Simulation summary

The (100) surface of TiTaGe2Si2 (C2) (6.5 Å film) was studied in DFT (PBE), where its mean distance to the nearest neighbour equals 2.596 Å, its distance between the film's outermost nuclei equals 4.571 Å and its shortest distance between two atoms equals 2.521 Å.